- cubic AuAl$_{2}$ (purple plague) (Fm$\bar{3}$m), free-standing 1.17 nm diameter [100] nanowire, 36-atom Al$_{24}$Au$_{12}$ repeat unit, axial transport at 300 K: DFT (r2SCAN) (remark: not checked against measurements; partly reconstructed from the ideal cut) ballistic conductance (Fermi level shifted by -0.2 eV) 7.32 G₀, ballistic conductance (Fermi level shifted by -0.1 eV) 8.84 G₀, ballistic conductance (Fermi level shifted by +0.1 eV) 6.69 G₀, ballistic conductance (Fermi level shifted by +0.2 eV) 6.32 G₀
- Pt_4 on clean RuAl(110), lowest-lying isomer found, unreacted with the support: RPBE (remark: the same calculation in r2SCAN+rVV10 missed its lab check; a larger cell may hold a lower, longer shape) binding energy per atom against isolated adatoms (positive if bound) 0.06 eV, energy to detach one atom as an isolated adatom -0.11 eV, energy per atom relative to the bulk metal -0.09 eV, binding energy per atom against free atoms (positive if bound) 4.92 eV, energy to split into adsorbed clusters of 2 and 2 atoms 0.29 eV
- GaMe3 adsorbed on fluorinated α-Al2O3(0001), with 5.1 terminal F and 5.1 bridging F per nm², coverage 0.73 per nm², reacted: split into GaC2H6 (on F) and CH3 (on Al), 1 Ga-C bond opened: ωB97M-V//r²SCAN+rVV10 (remark: not checked against measurements; other products may be lower) reactive adsorption energy from the gas (negative if exothermic) -1.82 eV
- aqueous hydrolysis of the germanium model compound GeH$_{2}$(GeH$_{3}$)-GeH$_{3}$ at the Ge-Ge bond, no additional explicit H2O molecules, 1 mol/L etchant, direct route without an adduct: ωB97M-V/SMD//B3LYP-D4 (remark: this method missed its lab check; the change with temperature is unreliable; ωB97M-V's barriers for Ge and SiGe are far above those from measured etch rates) Gibbs energy barrier at 80 °C (largest rise from the reactants or any minimum reached first) 202.4 kJ/mol, log10 of the Eyring rate per bond in s⁻¹ (80 °C, in pure water) -17.1, Gibbs energy barrier at 160 °C (largest rise from the reactants or any minimum reached first) 208.9 kJ/mol, log10 of the Eyring rate per bond in s⁻¹ (160 °C, in pure water) -12.2
- amorphous In-Ga-Zn-O (In:Ga:Zn = 1:3:6), Ga atom (with a share of the trapped electrons; neighbours O at 1.91, 1.93 and 1.96 Å; nearest metal Zn at 2.55 Å; 1.65 Å from the defect) at an O vacancy with one H 2.5 Å away (charge -1; as H on metal; the missing O was bonded to 1 Ga and 2 Zn; the metals nearest to the vacant site are Zn at 1.3 Å, Ga at 1.7 Å, Ga at 2.8 Å, Zn at 2.9 Å and Zn at 3.4 Å): HSE06 on r²SCAN geometries (remark: such values missed their lab check; a learned potential made the glass; metals trap two of the electrons, and in HSE06 such forms are almost never as stable as charge +1) quadrupole coupling C_Q of ⁷¹Ga -26.5 MHz, field-gradient asymmetry η 0.30
- a-In-Ga-O (cation ratio In:Ga = 1:2), Ga atom (bonded to 4 O; 2.34 Å from the defect) at interstitial H (charge +1; as a hydroxyl; nearest metals Ga at 2.3 Å, Ga at 2.5 Å, Ga at 2.6 Å, In at 2.8 Å and In at 2.9 Å): LAK on r²SCAN geometries (remark: such values missed their lab check; a learned potential made the glass) quadrupole coupling C_Q of ⁷¹Ga 26.7 MHz
- amorphous hydrogenated carbon (a-C:H) containing 36 at.% hydrogen (C$_{96}$H$_{54}$ model), reaction C=C + HBr → C(Br)-CH of one molecule with one C=C bond, at one 1.35 Å bond picked for a low transition state, with the attacked C bonded to 1 H and 2 C, and the double bond's other C to 1 H and 2 C at angles of 118° and 125° to the bond: PBE0-D3(BJ) on r²SCAN+rVV10 geometries (remark: the glass is a bond-switching model; the molecule is no longer intact at the start) theoretical gap of the cell at Γ (with the molecule beside it, before it reacts) 1.92 eV
- pair of identically oriented GaSe monolayers undergoing interlayer slip from AbbA BccB to AbbA CaaC stacking, under -4% biaxial strain, stacking listed bottom to top, anions in uppercase: r²SCAN+rVV10 (remark: this method missed its lab check) width of a shear domain wall (Frenkel-Kontorova model) 5.26 nm
- wurtzite Al$_{0.67}$Sc$_{0.33}$N(0001) capacitor with short-circuited Mo(110) electrodes, 8 cation planes thick, ordered alloy with zigzag chains of the rarer cation, bcc Mo strained to fit the film, single domain, with Ti in place of the metal of the electrode's first plane at its top interface, polarized away from the top interface: TASK on r²SCAN+rVV10 geometries (remark: not checked against measurements) shift of the top interface's electron barrier from the unmodified interface's -0.71 eV
- ligand redistribution Hf(CH$_{3}$O)$_{4}$(g) + SiH$_{2}$Cl$_{2}$(g) → Hf(CH$_{3}$O)$_{3}$Cl(g) + SiH$_{2}$ClOCH$_{3}$(g): transition-state theory with Eckart tunneling on ωB97M-V//ωB97X-D3(BJ) (remark: not checked against measurements; overstated, as the saddle lies below the reactants) log10 of the reaction probability per collision (100 °C, high-pressure limit) -2.7, log10 of the reaction probability per collision (200 °C, high-pressure limit) -3.3, log10 of the reaction probability per collision (300 °C, high-pressure limit) -3.7, log10 of the reaction probability per collision (400 °C, high-pressure limit) -4.0
- rearranged form of amorphous Si3N4 with NH2 and NH, one impact of a neutral 25 eV He atom, incident along the normal, on a line that passes 1.12 Å from N 4.2 Å below the top and 0.41 Å from Si 5.2 Å below the top, slab at 0 K, at the moment of the greatest force on the projectile: RPBE on r²SCAN geometries (remark: not checked against measurements; the pseudopotentials make the closest collision's repulsion too low; one trajectory, not a mean; a learned potential made the glass) potential energy (relative to the slab at rest and the projectile far away) 14.48 eV
- ligand redistribution YCl$_{3}$(g) + AlH(CH$_{3}$)$_{2}$(g) → YHCl$_{2}$(g) + Al(CH$_{3}$)$_{2}$Cl(g): collision-limit rate theory on PBE0-D3(BJ)//ωB97X-D3(BJ) (remark: not checked against measurements; no saddle was found, and the real rate may be far lower; the pair may be trapped as a complex) log10 of an upper bound on the rate constant in cm³ molecule⁻¹ s⁻¹ (100 °C, high-pressure limit) -17.2, log10 of an upper bound on the rate constant in cm³ molecule⁻¹ s⁻¹ (200 °C, high-pressure limit) -15.3, log10 of an upper bound on the rate constant in cm³ molecule⁻¹ s⁻¹ (300 °C, high-pressure limit) -14.1, log10 of an upper bound on the rate constant in cm³ molecule⁻¹ s⁻¹ (400 °C, high-pressure limit) -13.2